First-principles data

Calculations on the crystalline RuTc/Al$_{2}$O$_{3}$ interface, with 2 O/nm² at the interface with r²SCAN (remark: a learned potential made the glass) yield a work function of the parted electrode of 5.124 eV and a unrelaxed work of separation of 1.592 J/m².
With r²SCAN, we obtain for the RuZr/Al$_{2}$O$_{3}$ interface (remark: a learned potential made the glass) a work function of the parted electrode of 3.331 eV and a unrelaxed work of separation of 2.878 J/m².
Calculations on the crystalline W$_{3}$Nb/Al$_{2}$O$_{3}$ interface, with 7 O/nm² at the interface with r²SCAN (remark: a learned potential made the glass) yield a work function of the parted electrode of 5.064 eV and a unrelaxed work of separation of 1.463 J/m².
Calculations on Au3W on amorphous Al2O3 with r²SCAN (remark: a learned potential made the glass) yield a work function of the parted electrode of 4.816 eV and a unrelaxed work of separation of 0.604 J/m².
With r²SCAN, we obtain for the largely disordered Ti$_{3}$La/HfO$_{2}$ interface (remark: a learned potential made the glass) a work function of the parted electrode of 3.160 eV and a unrelaxed work of separation of 4.012 J/m².
With r²SCAN, we obtain for the crystalline Zr$_{3}$W/Al$_{2}$O$_{3}$ interface, with 4.5 O/nm² at the interface (remark: a learned potential made the glass) a work function of the parted electrode of 3.713 eV and a unrelaxed work of separation of 2.528 J/m².
With r²SCAN, we obtain for the CoTl/ZrO$_{2}$ interface (remark: a learned potential made the glass) a work function of the parted electrode of 3.691 eV and a unrelaxed work of separation of 0.291 J/m².
Calculations on the Mn$_{3}$Ta/Al$_{2}$O$_{3}$ interface with r²SCAN (remark: a learned potential made the glass) yield a work function of the parted electrode of 4.009 eV and a unrelaxed work of separation of 2.667 J/m².